{"formula": "near-interface oxygen vacancy in a-HfO₂/a-SiO₂, structural model 2", "case": "2.6 Å into the amorphous HfO2 from interface 1, total charge 0, reaction: the O vacancy + H2 → 2 H on its cations", "xc": "HISS", "remark": "one path at one site in one model; the products have a lower arrangement; not checked against measurements", "final-state energy on the reaction path, measured from the unreacted neutral site and isolated H₂ [eV]": -1.29}
{"formula": "aqueous [Mg(C2H7O7P2)(H2O)4]⁺", "case": "octahedral, singlet, ligand bound by 2 phosphoryl O, protonated at alcohol O and phosphoryl O ×3; ligand, in any protonation state: 1-hydroxyethane-1,1-diphosphonate", "xc": "B3LYP-D4/C-PCM with no outer waters", "shortest phosphoryl O–Mg bond [Å]": 2.050, "longest Mg–O_phosphoryl bond length [Å]": 2.086, "shortest bond distance between magnesium and an aqua ligand [Å]": 2.085, "longest Mg–O(H2O) bond [Å]": 2.114}
{"formula": "silicon (100) surface in the 2×1 reconstruction with one hydrogen atom bonded to each dimer atom", "case": "C atom (in C5H7CuO2; bonded to O and 2 C; one of 2 alike) of the adsorbed product of the step Si-H* + Cu(acac)2 → Si-Cu(acac)* + Hacac, coverage 0.85 per nm²", "xc": "HSE06 ΔSCF on r2SCAN+rVV10 geometries", "remark": "its lab check passed, but had no case like this; the product may have lower forms; less sure, as electrons probably drifted into a level that the hole pulls down", "C 1s binding energy (referenced to the vacuum level of the adsorbate-free surface, calibrated to one measured line) [eV]": 291.26}
{"formula": "monoclinic HfO2", "sg": "P21/c", "case": "Lu on Hf's site next to a vacancy of O, on the O site with 3 Hf neighbours at a mean 2.08 Å, net spin 1 μB at charge 0 and 0 μB at charge -1", "xc": "DFT-HSE06", "remark": "such energies were too low in their lab check", "vertical PL energy, conduction band electron captured by the defect at q = 0 [eV]": 0.26, "vertical photoionization energy for electron emission from charge state -1 [eV]": 2.17}